DFT results

Within SevenNet-l3i5 (machine-learned potential), TaWAl$_{10}$ (P312) is found to have a formation energy per atom of -0.2 eV per atom.

Within MACE-MPA-0 (machine-learned potential), BaAl$_2$HfO$_6$ (R32) (remark: without LO-TO splitting) is found to have a highest optical phonon frequency at Γ of 739 cm-1.

Ge5SiN8 (R-3m) was studied in WC, where its m$_e$* equals 0.40 mₑ.

Within LDA, MgSnZn$_2$O$_4$ (C2/m) (remark: doubtful: it includes the strain energy of another functional's geometry) is found to have a formation energy per atom of -1.8 eV per atom.